Simulation summary

* a bilayer of GaSe-type GaInSe2 (Se-Ga-In-Se from the bottom) on SnSe2 in AbC AbbA stacking, sites lettered from the bottom, anions in capitals, strained to a common lattice: optB86b-vdW (remark: not checked against measurements) valence band maximum relative to the vacuum above -6.040 eV, conduction band minimum relative to the vacuum above -5.556 eV
* an NbOI2-type monolayer of TaOBr2, relaxed from a polar start: r2SCAN+rVV10 (remark: not checked against measurements; it has no polar well) valence band maximum relative to the vacuum above (at X) -5.679 eV, conduction band minimum relative to the vacuum above (at Y) -4.478 eV
* bilayer of boron phosphide on WSSe (S-W-Se from the bottom) in AbA Bc stacking, site order bottom to top, uppercase = anion, coherently strained layers: rev-vdW-DF2 with spin-orbit coupling (remark: not checked against measurements) valence band maximum relative to the vacuum above (at K) -5.077 eV, share of the valence band maximum on layer 1 from the bottom 92 %, share of the valence band maximum on layer 2 from the bottom 8 %, conduction band minimum relative to the vacuum above (at K) -4.453 eV, share of the conduction band minimum on layer 1 from the bottom 11 %, share of the conduction band minimum on layer 2 from the bottom 89 %
* a bilayer of ZrSSe (S-Zr-Se from the bottom) on HfSe2 in AbC AbC stacking, sites lettered from the bottom, anions in capitals, strained to a common lattice: LDA (remark: not checked against measurements; rough, as the gap is nearly or fully closed) valence band maximum relative to the vacuum above -5.635 eV, conduction band minimum relative to the vacuum above -5.493 eV
* vertically stacked bilayer of SnSSe over PtSe2 (SnSSe ordered S-Sn-Se from below) in AbC AbC stacking, site order bottom to top, uppercase = anion, coherently strained layers: LDA (remark: not checked against measurements; rough, as the gap is nearly or fully closed) valence band maximum relative to the vacuum above -5.277 eV, conduction band minimum relative to the vacuum above -5.158 eV
* parallel MgI2 homobilayer with the stacking sequence AbC BcA, stacking listed bottom to top, anions in uppercase: LDA (remark: not checked against measurements) valence band maximum relative to the vacuum above -6.434 eV, conduction band minimum relative to the vacuum above -3.161 eV
* stack of two identically oriented WSi2N4 monolayers in the AbBcBbA BcCaCcB arrangement, at 8 GPa vertical pressure, sites listed from the bottom up, capitals for anions: HSE06 on r2SCAN+rVV10 geometries (remark: not checked against measurements) valence band maximum relative to the vacuum above (at Γ) -5.009 eV, share of the valence band maximum on layer 1 from the bottom 97 %, share of the valence band maximum on layer 2 from the bottom 3 %, conduction band minimum relative to the vacuum above (at K) -2.755 eV, share of the conduction band minimum on layer 1 from the bottom 0.00 %, share of the conduction band minimum on layer 2 from the bottom 100 %
* single NbOI2-type layer of TaOBrI placed with Br at the top and I at the bottom, structure relaxed starting from a polar configuration: HSE06 on r2SCAN+rVV10 geometries (remark: not checked against measurements; it has no polar well) valence band maximum relative to the vacuum above (at X) -6.154 eV, conduction band minimum relative to the vacuum above (at Y) -4.344 eV
* a bilayer of ZrSSe (Se-Zr-S from the bottom) on ZrS2 in AbC BcA stacking, sites lettered from the bottom, anions in capitals, strained to a common lattice: r2SCAN+rVV10 (remark: not checked against measurements) valence band maximum relative to the vacuum above (at Γ) -6.141 eV, share of the valence band maximum on layer 1 from the bottom 0.00 %, share of the valence band maximum on layer 2 from the bottom 100 %, conduction band minimum relative to the vacuum above (at M) -5.262 eV, share of the conduction band minimum on layer 1 from the bottom 49 %, share of the conduction band minimum on layer 2 from the bottom 51 %
* a bilayer of ZrSSe (S-Zr-Se from the bottom) on GaSe in AbbA CaB stacking, sites lettered from the bottom, anions in capitals, strained to a common lattice: LDA (remark: not checked against measurements) valence band maximum relative to the vacuum above -5.978 eV, conduction band minimum relative to the vacuum above -5.471 eV
* a CuInP2S6-type monolayer of AgInP2Se6, relaxed from a polar start, dipole pointing down: HSE06 on r2SCAN+rVV10 geometries (remark: not checked against measurements; it has no polar well) valence band maximum relative to the vacuum above (at K) -5.971 eV, conduction band minimum relative to the vacuum above (at Γ) -4.118 eV
* 1L CuSbP2S6 (CuInP2S6 prototype), relaxed from a polar start, dipole up: PBEsol with spin-orbit coupling (remark: not checked against measurements; another form is lower than the polar one) valence band maximum relative to the vacuum above (at 0.53 of the way from Γ to M) -5.589 eV, conduction band minimum relative to the vacuum above (at K) -3.988 eV
* bilayer of WSiGeN4 (N-Ge-N-W-N-Si-N from the bottom) on WSi2N4 in AbBcBbA BcCaCcB stacking, site order bottom to top, uppercase = anion, coherently strained layers: optB86b-vdW (remark: not checked against measurements) valence band maximum relative to the vacuum above -4.552 eV, conduction band minimum relative to the vacuum above -3.363 eV
* antiparallel bilayer of GaSe-type InS on SnSe2 in AbC AccA stacking, site order bottom to top, uppercase = anion, coherently strained layers: LDA (remark: not checked against measurements) valence band maximum relative to the vacuum above -6.146 eV, conduction band minimum relative to the vacuum above -5.432 eV
* AbC BaC-stacked HfSSe on HfS2, with HfSSe ordered S-Hf-Se from the bottom, site order bottom to top, uppercase = anion, coherently strained layers: LDA (remark: not checked against measurements) valence band maximum relative to the vacuum above -5.752 eV, conduction band minimum relative to the vacuum above -5.487 eV
* a bilayer of GaSe-type GaInS2 (S-Ga-In-S from the bottom) in AbbA CbbC stacking, sites lettered from the bottom, anions in capitals: optB86b-vdW (remark: not checked against measurements) valence band maximum relative to the vacuum above -6.526 eV, conduction band minimum relative to the vacuum above -5.138 eV